DFT results

r2SCAN run on CClLa₂ (space group R-3m, rhombohedral) finished: crystal density = 5.70 g/cm³, E_hull (compound itself excluded from the hull) = -39 meV per atom, atomisation energy per atom = 5.46 eV atom⁻¹, density of states at the Fermi level = 0.41 per eV per atom
r2SCAN run on half-Heusler GaLiSn finished: crystal density = 4.98 g/cm³, E_hull (compound itself excluded from the hull) = 63 meV per atom, atomisation energy per atom = 2.81 eV atom⁻¹, density of states at the Fermi level = 0.03 per eV per atom
r2SCAN run on Na3PO2S2 (space group Pnma) finished: crystal density = 2.23 g/cm³, E_hull (compound itself excluded from the hull) = 64 meV per atom, atomisation energy per atom = 3.95 eV atom⁻¹
r2SCAN run on CaF₈Na₂Zr (space group I-4, tetragonal) finished: crystal density = 3.51 g/cm³, E_hull (compound itself excluded from the hull) = 21 meV per atom, atomisation energy per atom = 5.19 eV atom⁻¹
r2SCAN+rVV10 run on Be₂F₅Li (space group P2₁, monoclinic) finished: crystal density = 2.36 g/cm³, E_hull (compound itself excluded from the hull) = 21 meV per atom, atomisation energy per atom = 5.16 eV atom⁻¹
r2SCAN run on HgHf(BO3)2 (space group R-3) finished: crystal density = 7.34 g/cm³, E_hull (compound itself excluded from the hull) = 19 meV per atom, atomisation energy per atom = 6.13 eV atom⁻¹
r2SCAN run on LuRh₃ (space group Pm-3m, cubic) finished: crystal density = 12.81 g/cm³, atomisation energy per atom = 5.74 eV atom⁻¹, density of states at the Fermi level = 0.906 per eV per atom
r2SCAN run on RhSiV (space group Pnma, orthorhombic) finished: crystal density = 7.32 g/cm³, E_hull (compound itself excluded from the hull) = -34 meV per atom, atomisation energy per atom = 5.69 eV atom⁻¹, density of states at the Fermi level = 0.72 per eV per atom
r2SCAN+U run on F₆FeKRb₂ (space group Fm-3m, cubic) finished: crystal density = 3.61 g/cm³, E_hull (compound itself excluded from the hull) = -16 meV per atom
r2SCAN+rVV10 run on K6ZnS4 (space group P63mc) finished: crystal density = 2.29 g/cm³, E_hull (compound itself excluded from the hull) = -23 meV per atom, atomisation energy per atom = 3.07 eV atom⁻¹
r2SCAN+rVV10 run on Cl₂CsGeLa₂ (space group P-3m1, trigonal) finished: crystal density = 4.83 g/cm³, E_hull (compound itself excluded from the hull) = 41 meV per atom, atomisation energy per atom = 4.46 eV atom⁻¹, density of states at the Fermi level = 0.27 per eV per atom
r2SCAN+rVV10 run on HgS₂Ta (space group Pmc2₁, orthorhombic) finished: crystal density = 8.62 g/cm³, E_hull (compound itself excluded from the hull) = -18 meV per atom, atomisation energy per atom = 4.73 eV atom⁻¹, density of states at the Fermi level = 0.44 per eV per atom
r2SCAN run on BaAuPb3 (space group I4mm) finished: crystal density = 9.97 g/cm³, E_hull (compound itself excluded from the hull) = -2 meV per atom, atomisation energy per atom = 3.26 eV atom⁻¹, density of states at the Fermi level = 0.31 per eV per atom
r2SCAN run on LiNbSi₂O₇·3H₂O (space group P1, triclinic) finished: crystal density = 2.80 g/cm³, E_hull (compound itself excluded from the hull) = 31 meV per atom, atomisation energy per atom = 5.03 eV atom⁻¹
r2SCAN+rVV10 run on K3SbTe4 (space group I-43m) finished: crystal density = 4.15 g/cm³, E_hull (compound itself excluded from the hull) = 20 meV per atom, atomisation energy per atom = 2.76 eV atom⁻¹
r2SCAN run on CoScTaTc (space group F-43m, cubic) finished: crystal density = 10.28 g/cm³, E_hull (compound itself excluded from the hull) = 105 meV per atom, atomisation energy per atom = 6.08 eV atom⁻¹, density of states at the Fermi level = 0.33 per eV per atom
r2SCAN+rVV10 run on FI₂OTa (space group Immm, orthorhombic) finished: crystal density = 5.89 g/cm³, E_hull (compound itself excluded from the hull) = 64 meV per atom, atomisation energy per atom = 4.92 eV atom⁻¹
PBEsol run on Ti3CSb (space group Cmcm) finished: crystal density = 6.19 g/cm³, density of states at the Fermi level = 0.60 per eV per atom
r2SCAN run on Ag₃NaS₂ (space group Fd-3m, cubic) finished: crystal density = 5.71 g/cm³, E_hull (compound itself excluded from the hull) = -3 meV per atom, atomisation energy per atom = 3.06 eV atom⁻¹
r2SCAN run on La2ThGa (space group Cmcm) finished: crystal density = 7.72 g/cm³, atomisation energy per atom = 4.41 eV atom⁻¹, density of states at the Fermi level = 1.18 per eV per atom
r2SCAN run on CsNaO₄PRb (space group P2₁/m, monoclinic) finished: crystal density = 4.01 g/cm³, E_hull (compound itself excluded from the hull) = -4 meV per atom, atomisation energy per atom = 4.53 eV atom⁻¹
r2SCAN+D4 run on IO₂Ta (space group Cmcm, orthorhombic) finished: crystal density = 7.31 g/cm³, E_hull (compound itself excluded from the hull) = -19 meV per atom
r2SCAN run on AlGaRh₂ (space group P4/mmm, tetragonal) finished: crystal density = 9.41 g/cm³, E_hull (compound itself excluded from the hull) = 0 meV per atom, atomisation energy per atom = 5.28 eV atom⁻¹, density of states at the Fermi level = 0.27 per eV per atom
r2SCAN run on CeNPRh (space group P4/nmm, tetragonal) finished: crystal density = 7.31 g/cm³, E_hull (compound itself excluded from the hull) = -2 meV per atom, atomisation energy per atom = 5.76 eV atom⁻¹, density of states at the Fermi level = 0.57 per eV per atom
r2SCAN run on CaNiSiZn (space group Cmcm, orthorhombic) finished: crystal density = 4.54 g/cm³, E_hull (compound itself excluded from the hull) = 21 meV per atom, atomisation energy per atom = 3.73 eV atom⁻¹, density of states at the Fermi level = 0.56 per eV per atom
r2SCAN run on Al₅NaO₁₂Ti₂ (space group Pbam, orthorhombic) finished: crystal density = 3.64 g/cm³, E_hull (compound itself excluded from the hull) = -6 meV per atom, atomisation energy per atom = 6.36 eV atom⁻¹ [expt.: density 3.6 g/cm³ (single crystal, X-ray density, Weissenberg X-ray diffraction)]
r2SCAN run on LaLi₂SbSe₄ (space group C2, monoclinic) finished: crystal density = 4.80 g/cm³, E_hull (compound itself excluded from the hull) = 19 meV per atom, atomisation energy per atom = 3.81 eV atom⁻¹
r2SCAN run on CaMgO₆Si₂ diopside finished: crystal density = 3.27 g/cm³, atomisation energy per atom = 6.21 eV atom⁻¹ [expt.: density 3.29 g/cm³ (diopside, typical natural mineral)]
r2SCAN run on Rb5LiMoO6 (space group P-42m) finished: crystal density = 3.04 g/cm³, atomisation energy per atom = 3.90 eV atom⁻¹
r2SCAN run on Se₃Ti (space group Pmmn, orthorhombic) finished: crystal density = 5.16 g/cm³, E_hull (compound itself excluded from the hull) = 26 meV per atom, atomisation energy per atom = 4.01 eV atom⁻¹
r2SCAN run on BiPd₃S₂Tl (space group R-3m, rhombohedral) finished: crystal density = 9.23 g/cm³, atomisation energy per atom = 3.63 eV atom⁻¹, density of states at the Fermi level = 0.344 per eV per atom
r2SCAN+rVV10 run on vacancy-ordered double perovskite Rb2PdCl6 (space group Fm-3m) finished: crystal density = 3.47 g/cm³, E_hull (compound itself excluded from the hull) = -80 meV per atom, atomisation energy per atom = 3.05 eV atom⁻¹